Simulation summary

ωB97M-V without VV10//ωB97X-D3(BJ) gives gaseous Ag(allyl) (name: (allyl)silver) a permanent dipole moment of 3.15 D.

TASK gives interstitial H near the interface of amorphous Al2O3 on β-Ga2O3(-201) (amorphous Al2O3 layer, 1.1 Å away from interface 2, bonded to 1 oxygen when the charge is +1 and to 1 gallium when it is -1) (remark: one site in one model; shallow levels aren't counted) a stable charge with the Fermi level at the VBM of β-Ga2O3 of 1 e and a stable charge with the Fermi level at the CBM of β-Ga2O3 of -1 e.